Q: What does r2SCAN+rVV10 give for C3Sb4 (P-3m1)?
A: The net magnetization is 0.00 μB per atom.

Task: estimate the DFT-r2SCAN result for CaSn2As2 (R-3m).
Answer: net magnetization 0.00 μB per atom

Task: estimate the r2SCAN+rVV10 result for copper gallium phosphide (CuGaP) (No. 156).
Answer: net magnetization 0.00 μB per atom

Q: What does r2SCAN+rVV10 give for vanadium aluminum arsenide (V<sub>2</sub>AlAs<sub>3</sub>) (No. 5)?
A: The net magnetization is 0.00 μB per atom.

Task: estimate the r2SCAN+rVV10 result for HgCuPCl (No. 14).
Answer: net magnetization 0.00 μB per atom

Q: What does HSE06+D3 give for nickel zirconium selenide (NiZrSe<sub>5</sub>) (No. 11)?
A: The net magnetization is 0.00 μB per atom.

Task: estimate the r2SCAN+U result for BaVO(H<sub>2</sub>PO<sub>4</sub>)(PO<sub>4</sub>)·H<sub>2</sub>O (No. 14) (remark: the magnetic order is undecided).
Answer: net magnetization 0.06 μB per atom

Task: estimate the r2SCAN+U+rVV10 result for iron zirconium fluoride (FeZrF<sub>7</sub>) (No. 15).
Answer: net magnetization 0.00 μB per atom

Q: What does DFT-r2SCAN give for Y2Fe4AlSi3 (Amm2)?
A: The net magnetization is 0.97 μB per atom.

Task: estimate the DFT-r2SCAN result for magnesium scandium aluminum nitride (Mg<sub>3</sub>ScAlN<sub>4</sub>) (No. 186).
Answer: net magnetization 0.00 μB per atom

Q: What does DFT-r2SCAN give for Ca<sub>3</sub>Sb<sub>2</sub>S<sub>3</sub> (No. 129)?
A: The net magnetization is 0.00 μB per atom.

Task: estimate the DFT-r2SCAN result for gadolinium ruthenium oxide (Gd<sub>2</sub>RuO<sub>5</sub>) (No. 14) (remark: the magnetic order is undecided).
Answer: net magnetization 0.25 μB per atom

Q: What does DFT-r2SCAN give for LaF3 (P63/m)?
A: The net magnetization is 0.00 μB per atom.

Q: What does r2SCAN+rVV10 give for arsenopyrite-type RhP<sub>2</sub> (No. 14)?
A: The net magnetization is 0.00 μB per atom.

Task: estimate the DFT-r2SCAN result for lanthanum gallium oxide (LaGa<sub>3</sub>O<sub>6</sub>) (No. 142).
Answer: net magnetization 0.00 μB per atom

Task: estimate the DFT-r2SCAN result for Ca2Fe4Si3As (Amm2).
Answer: net magnetization 0.00 μB per atom